First-principles data

According to rev-vdW-DF2, the reaction Al(acac)I2* → AlI2* + acac* on Al/Ir-terminated IrAl(110) (acac: acetylacetonate) (remark: this method puts whole depositions too far uphill) has a reaction energy (each species adsorbed separately) of 0.73 eV.

According to rev-vdW-DF2//r2SCAN+rVV10, the reaction EtSH → SEt* + H* (by S-H scission, with the H going to the surface's N; EtSH = ethanethiol) on bare TiN(100) surface (A = 1.16 nm² per cell) (remark: not checked against measurements) has a reaction energy (from the separated reactants to the adsorbed products) of -0.70 eV.

According to rev-vdW-DF2, the dissociation of adsorbed (CH3)2NNH2 into adsorbed CH3N(CH2)NH2 and H on Mo/N-terminated β-Mo2N(001) (remark: not checked against measurements) has a reaction energy (each species adsorbed separately) of -0.49 eV.

According to optB88-vdW//r2SCAN+rVV10, the reaction Ru(EtCp)2 → C14H17Ru* + H* (by C-H scission; Ru(EtCp)2 = bis(ethylcyclopentadienyl)ruthenium) at a full inhibitor layer of 1,2,4-triazole (bound by triazole → C2H3N3*; 3.8 per nm²) on Ru (0001), bare (A = 1.57 nm² per cell) (remark: not checked against measurements; the inhibitors move aside, over an unknown barrier) has a reaction energy (from the separated reactants to the adsorbed products) of -0.13 eV.

According to optB88-vdW//rev-vdW-DF2, the reaction cyclo[CH(SiCl3)CHCHCHCH]* → cyclo[CH(SiCl2)CHCHCHCH]* + Cl* on Si-terminated C49-TiSi2(021) (axes a < c < b) (remark: not checked against measurements) has a reaction energy (each species adsorbed separately) of -0.69 eV.

According to RPBE//rev-vdW-DF2, the reaction CH3CH(CH3)NCHCNC(CH3)CH3* → CH3CH(CH3)NCHCNC(CH2)CH3* + H* on Si-terminated NiSi2(111) (remark: not checked against measurements) has a reaction energy (each species adsorbed separately) of -0.14 eV.

At the RPBE//r2SCAN+rVV10 level, the reaction AcOH → C2H3O* + O* + H* (in which further bonds part too; AcOH = acetic acid) on Mo (110), bare (A = 1.12 nm² per cell) (remark: not checked against measurements; other bonds change too) shows a reaction energy (from the separated reactants to the adsorbed products) of -2.66 eV.

At the r2SCAN+rVV10 level, the reaction OH* + FC6H4NH2 → C6H5FN* + H2O on methylated amorphous SiO2 (a model of SiOCH), with 2.8 Si-CH3 and 1.4 OH per nm² (1.45 nm² cell) (remark: not checked against measurements; one patch of a glass that a learned potential made; the slab may have a lower form) shows a reaction energy (from the separated reactants to the adsorbed products) of -0.22 eV, a reaction energy (from the separated reactants to the separated products) of 0.21 eV and a desorption energy of the gaseous product of 0.43 eV.

At the r2SCAN+rVV10 level, the reaction [C4H9S]* + MoO2Cl2 → Cl* + [C4H9S]MoO2Cl at a full inhibitor layer of butanethiol (bound by BuSH + OH* → C4H9S* + H2O; 3.3 per nm²), less one molecule per cell, on amorphous HfO<sub>2</sub> with 6.7×10¹⁴ OH/cm² (A = 1.19 nm² per cell) (remark: not checked against measurements; one patch of a glass that a learned potential made) shows a reaction energy (from the separated reactants to the adsorbed products) of -0.98 eV and a reaction energy (from the separated reactants to the separated products) of 0.10 eV.

According to r2SCAN+rVV10//rev-vdW-DF2, the dissociation of adsorbed AlH<sub>2</sub>F into adsorbed AlHF and H on the Al/Co-terminated CoAl(110) surface (remark: this method puts whole depositions too far uphill; the slab's lower magnetic state isn't used) has a reaction energy (each species adsorbed separately) of -0.17 eV.

At the ωB97M-V//r2SCAN+rVV10 level, the reaction N-H* + SiH3Cl → N-SiH3* + HCl on amorphous Si<sub>2</sub>N<sub>2</sub>O (1.7 NH<sub>2</sub>/nm², 3.4 OH/nm², 3.4 NH/nm²) (A = 1.18 nm² per cell) (remark: not checked against measurements; its edge-sharing tetrahedra may be unusually reactive; one patch of a glass that a learned potential made; the adsorbed by-product has given its proton to another atom; the slab has a lower form) shows a reaction energy (from the separated reactants to the adsorbed products) of -0.44 eV and a desorption energy of the gaseous product of 0.77 eV.

At the r2SCAN+rVV10 level, the reaction NH2* → NH* + H* (decomposition of an adsorbed fragment; the group's H moves to a surface N atom that is three or more bonds from its site, and its N atom bonds to a surface Ga atom that is two bonds from its site) at two bonded surface atoms (Ga-NH2 and N-H) on otherwise clean GaN(10-10) surface (A = 1.32 nm² per surface cell) (remark: not checked against measurements) shows a reaction energy of 0.31 eV.

According to RPBE//rev-vdW-DF2, surface decomposition of SiI<sub>3</sub>OCH<sub>3</sub>* to SiI<sub>2</sub>OCH<sub>3</sub>* + I* on the Si termination of TaSi<sub>2</sub>(10-12) (remark: not checked against measurements; the surface itself rearranges) has a reaction energy (each species adsorbed separately) of -1.16 eV.

At the RPBE//rev-vdW-DF2 level, the dissociation of adsorbed RhCl3 into adsorbed RhCl2 and Cl on the Al/Rh-terminated RhAl(110) surface (remark: this method puts whole depositions too far uphill) shows a reaction energy (each species adsorbed separately) of -0.97 eV.

According to r2SCAN+rVV10, the reaction Sb (adatom) + As (top layer) → Sb (top layer) + As (adatom) (an adatom's exchange into the top layer) on clean Si(001)-2x1, As top layer (A = 2.36 nm² per surface cell) (remark: not checked against measurements) has a reaction energy of 1.26 eV and a reaction energy (to the product, at the best site found) of 0.38 eV.

According to rev-vdW-DF2//r2SCAN+rVV10, the reaction O-H* + Hf(NMe2)4 → O-Hf(NMe2)3* + HNMe2 (Hf(NMe2)4 = tetrakis(dimethylamido)hafnium) at a full inhibitor layer of trimethoxy(propyl)silane (bound by Si(nPr)(OMe)3 + H* → SiC5H13O2* + CH4O; 2.0 per nm²) on amorphous TiO2 with 4.1 OH per nm² (1.46 nm² cell) (remark: not checked against measurements; one patch of a glass that a learned potential made; other bonds change too) has a reaction energy (from the separated reactants to the adsorbed products) of -1.48 eV and a reaction energy (from the separated reactants to the separated products) of -0.76 eV.